Within r²SCAN, RhPt5Ge2 [P-1] is found to have a density of 16.85 g/cm³, an energy above competing phases of 23 meV/atom, a cohesive energy of 5.53 eV/atom and a states at Fermi level of 0.68 per eV per atom.
Ag2CuTaS4 [P-42m] was studied in r²SCAN, where its density equals 4.82 g/cm³, its energy above competing phases equals -11 meV/atom and its cohesive energy equals 4.31 eV/atom.
Zr2Ni5Rh [Amm2] was studied in r²SCAN (remark: the magnetic order is undecided), where its net magnetic moment equals 0.1 μB per atom.
Within r²SCAN+U, La23GdCu7AuO48 [P1] (remark: the magnetic order is undecided) is found to have a net magnetic moment of 0.1 μB per atom.